We ran LC-ωPBE-D3(BJ)/SMD//B3LYP-D4 with no outer waters on the aqueous equilibrium [In(H2O)6]³⁺ + C2H3N3 ⇌ [In(C2H3N3)(H2O)5]³⁺ + H2O (ligand, in any protonation state: 1,2,3-triazole) (remark: the same calculation in ωB97M-V/SMD missed its lab check; the method's mean absolute error on like measurements is 8.8 log units) and found that its log10 of the binding constant at 25 °C is 3.0.

When [Fe(H2O)6]³⁺(aq) + NCS⁻(aq) ⇌ [Fe(NCS)(H2O)5]²⁺(aq) + H2O (ligand, in any protonation state: thiocyanate) is calculated with r²SCAN-D4/SMD//B3LYP-D4 with no outer waters (remark: the same calculation in ωB97M-V/SMD missed its lab check; the method's mean absolute error on like measurements is 8.8 log units), the log10 of the binding constant at 25 °C is 17.0.

When [In(H2O)6]³⁺(aq) + C3H6NO2⁻(aq) ⇌ [In(C3H7NO2)(OH)(H2O)4]²⁺(aq) + H2O (ligand, in any protonation state: β-alaninate) is calculated with PBE0-D3(BJ)/SMD//B3LYP-D4 with no outer waters (remark: the same calculation in ωB97M-V/SMD missed its lab check; the method's mean absolute error on like measurements is 8.8 log units), the log10 of the binding constant at 25 °C is 20.7.

We ran LC-ωPBE-D3(BJ)/SMD//B3LYP-D4 with no outer waters on the complexation equilibrium [Co(H2O)6]²⁺ + C3H6NO2⁻ ⇌ [Co(C3H6NO2)(H2O)4]⁺ + 2 H2O in water (ligand, in any protonation state: L-alaninate) (remark: the same calculation in ωB97M-V/SMD missed its lab check; the method's mean absolute error on like measurements is 8.8 log units) and found that its log10 of the binding constant at 25 °C is 15.2.

When the aqueous ligand substitution [In(H2O)6]³⁺ + C4H13N3 → [In(C4H13N3)(H2O)3]³⁺ + 3 H2O (ligand, in any protonation state: diethylenetriamine) is calculated with DLPNO-CCSD(T)/CBS//B3LYP-D4 plus ωB97M-V/SMD solvation with no outer waters (remark: the same calculation in ωB97M-V/SMD missed its lab check; the method's mean absolute error on like measurements is 9.5 log units), the log10 of the binding constant at 25 °C is 27.5.

We ran PBE0-D3(BJ)/SMD//B3LYP-D4 with 12 explicit outer waters on the complexation equilibrium [Cd(H2O)7]²⁺ + C6H4N3⁻ ⇌ [Cd(C6H4N3)(H2O)5]⁺ + 2 H2O in water (ligand, in any protonation state: benzotriazole) (remark: the same calculation in ωB97M-V/SMD missed its lab check; the method's mean absolute error on like measurements is 2.2 log units) and found that its log10 of the binding constant at 25 °C is 5.3.

When the aqueous equilibrium [Y(H2O)8]³⁺ + H3SiO4⁻ ⇌ [Y(H3SiO4)(H2O)7]²⁺ + H2O (ligand, in any protonation state: silicate) is calculated with ωB97M-V/C-PCM//B3LYP-D4 with no outer waters (remark: the same calculation in ωB97M-V/SMD missed its lab check), the log10 of the binding constant at 25 °C is 21.9.

We ran ωB97M-V/SMD//B3LYP-D4 with no outer waters on the aqueous equilibrium [Ni(H2O)6]²⁺ + C2H2O2S²⁻ ⇌ [Ni(C2H2O2S)(H2O)4] + 2 H2O (ligand, in any protonation state: thioglycolate) (remark: this method missed its lab check; the method's mean absolute error on like measurements is 8.1 log units) and found that its log10 of the binding constant at 25 °C is 22.6 and its standard Gibbs energy of reaction at 25 °C is -129.0 kJ/mol.

When the complexation equilibrium [In(H2PO4)(H2O)5]²⁺ + H2PO4⁻ ⇌ [In(H2PO4)2(H2O)4]⁺ + H2O in water (ligand, in any protonation state: phosphate) is calculated with PBE0-D3(BJ)/SMD//B3LYP-D4 with no outer waters (remark: the same calculation in ωB97M-V/SMD missed its lab check; the method's mean absolute error on like measurements is 8.8 log units), the log10 of the binding constant at 25 °C is 8.5.

We ran PBE0-D3(BJ)/SMD//B3LYP-D4 with 12 explicit outer waters on the ligand exchange reaction [Zn(H2O)6]²⁺ + N2H4 → [Zn(N2H4)(H2O)5]²⁺ + H2O in water (ligand, in any protonation state: hydrazine) (remark: the same calculation in ωB97M-V/SMD missed its lab check; the method's mean absolute error on like measurements is 2.2 log units) and found that its log10 of the binding constant at 25 °C is 0.3.

We ran ωB97M-V/C-PCM//B3LYP-D4 with no outer waters on the aqueous equilibrium [Mn(H2O)6]²⁺ + HPO4²⁻ ⇌ [Mn(HPO4)(H2O)5] + H2O (ligand, in any protonation state: phosphate) (remark: the same calculation in ωB97M-V/SMD missed its lab check) and found that its log10 of the binding constant at 25 °C is 19.6.

We ran ωB97M-V/C-PCM//B3LYP-D4 with no outer waters on the aqueous-phase conversion of [La(H2O)9]³⁺ to [LaF(H2O)8]²⁺ by coordination of F⁻ and loss of H2O (remark: the same calculation in ωB97M-V/SMD missed its lab check) and found that its log10 of the binding constant at 25 °C is 18.7.

We ran PBE0-D3(BJ)/SMD//B3LYP-D4 with no outer waters on the complexation equilibrium [Sr(H2O)9]²⁺(aq) + C6H5O7³⁻(aq) ⇌ [Sr(C6H5O7)(H2O)5]⁻(aq) + 4 H2O (ligand, in any protonation state: citrate) (remark: the same calculation in ωB97M-V/SMD missed its lab check; the method's mean absolute error on like measurements is 8.8 log units) and found that its log10 of the binding constant at 25 °C is 13.4.

When the conversion of [Sn(H2O)5]²⁺ to dissolved [Sn(C2O4)(H2O)2] in water with uptake of one C2O4²⁻ and loss of 3 H2O (ligand, in any protonation state: oxalate) is calculated with ωB97M-V/C-PCM//B3LYP-D4 with no outer waters (remark: the same calculation in ωB97M-V/SMD missed its lab check), the log10 of the binding constant at 25 °C is 29.7.

When the aqueous equilibrium [Ru(H2O)6]³⁺ + P2O7⁴⁻ ⇌ [Ru(P2O7)(H2O)4]⁻ + 2 H2O (ligand, in any protonation state: pyrophosphate) is calculated with r²SCAN-D4/SMD//B3LYP-D4 with 12 explicit outer waters (remark: the same calculation in ωB97M-V/SMD missed its lab check; the method's mean absolute error on like measurements is 1.9 log units), the log10 of the binding constant at 25 °C is 18.7.

When [Mo(H2O)6]³⁺(aq) + NO3⁻(aq) ⇌ [Mo(NO3)(H2O)5]²⁺(aq) + H2O (ligand, in any protonation state: nitrate) is calculated with ωB97M-V/SMD//B3LYP-D4 with 12 explicit outer waters (remark: this method missed its lab check; the method's mean absolute error on like measurements is 1.8 log units), the log10 of the binding constant at 25 °C is 1.6 and the standard Gibbs energy of reaction at 25 °C is -9.1 kJ/mol.